Computed values

[HSE06 ΔSCF on r2SCAN geometries] rutile O2Sn, substitutional nickel impurity at the tin site, charge 0, atom: Sn with 6 O at 2.05 to 2.07 Å, 4.8 Å from the defect (remark: such values missed their lab check, which had only other elements): core-level Sn 3d binding-energy shift (relative to the perfect crystal) = -0.03 eV
[r2SCAN ΔSCF] romarchite (OSn), interstitial hydrogen atom adjacent to a vacant tin site, charge -1, atom: Sn with 4 O at 2.12 to 2.34 Å, 3.5 Å from the defect (remark: such values missed their lab check, which had only other elements): core-level Sn 3d binding-energy shift (relative to the perfect crystal) = -0.43 eV, initial-state part of the Sn 3d shift (relative to the perfect crystal) = -0.43 eV, final-state (screening) part of the Sn 3d shift (relative to the perfect crystal) = 0.00 eV
[HSE06 ΔSCF on r2SCAN geometries] diamond cubic Si, substitutional tin atom adjacent to a substitutional nitrogen atom, charge -1, atom: Sn with 3 Si at 2.55 to 2.56 Å and 1 N at 2.98 Å, part of the defect (remark: such values missed their lab check, which had only other elements; one k-point can split like atoms by about 0.3 eV): core-level Sn 3d binding-energy shift (relative to Sn on Si's site at charge 0) = -1.04 eV
[r2SCAN ΔSCF] wurtzite ZnO (space group P63mc), In on Zn's site next to Sn on Zn's site, charge +1, atom: Sn with 4 O at 2.06 to 2.20 Å, part of the defect (remark: such values missed their lab check, which had only other elements): core-level Sn 3d binding-energy shift (relative to Sn on Zn's site at charge +2) = -1.84 eV, initial-state part of the Sn 3d shift (relative to Sn on Zn's site at charge +2) = -1.20 eV, final-state (screening) part of the Sn 3d shift (relative to Sn on Zn's site at charge +2) = -0.64 eV
[r2SCAN ΔSCF] monoclinic GaInO4Zn (space group P2/m), substitutional tin impurity at the gallium site adjacent to a substitutional lithium impurity at the zinc site, Ga and Zn ordered in rows, charge 0, atom: Sn with 5 O at 1.97 to 2.08 Å, part of the defect (remark: such values missed their lab check, which had only other elements): core-level Sn 3d binding-energy shift (relative to Sn on Ga's site at charge +1) = -0.47 eV, initial-state part of the Sn 3d shift (relative to Sn on Ga's site at charge +1) = -0.49 eV, final-state (screening) part of the Sn 3d shift (relative to Sn on Ga's site at charge +1) = 0.02 eV
[HSE06 ΔSCF on r2SCAN geometries] bixbyite In2O3, vacant indium site adjacent to a substitutional tin impurity at the indium site, charge -2, on the In site with 6 O at 2.18 Å and the In site with 6 O at 2.13 to 2.23 Å, atom: Sn with 6 O at 2.01 to 2.20 Å, part of the defect (remark: such values missed their lab check, which had only other elements): core-level Sn 3d binding-energy shift (relative to Sn on In's site at charge +1) = -1.16 eV
[PBEsol ΔSCF on r2SCAN geometries] alpha-quartz O2Si (space group P3221), vacant oxygen site adjacent to a substitutional tin impurity at the silicon site, charge +2, atom: Sn with 5 O at 1.88 to 2.44 Å, part of the defect (remark: such values missed their lab check, which had only other elements; an unsure alignment; less sure, as charge may have moved towards the hole): core-level Sn 3d binding-energy shift (relative to Sn on Si's site at charge 0) = 1.95 eV
[PBEsol ΔSCF on r2SCAN geometries] monoclinic HfO2 (space group P21/c), substitutional tin impurity at the hafnium site adjacent to a substitutional silicon impurity at the hafnium site, charge -2, atom: Sn with 7 O at 2.12 to 2.56 Å, part of the defect (remark: such values missed their lab check, which had only other elements): core-level Sn 3d binding-energy shift (relative to Sn on Hf's site at charge 0) = -1.65 eV
[HSE06 ΔSCF on r2SCAN geometries] wurtzite GaN, vacant nitrogen site adjacent to a substitutional tin impurity at the gallium site, charge 0, atom: Sn with 3 N at 2.11 to 2.17 Å, part of the defect (remark: such values missed their lab check, which had only other elements): core-level Sn 3d binding-energy shift (relative to Sn on Ga's site at charge +1) = -1.27 eV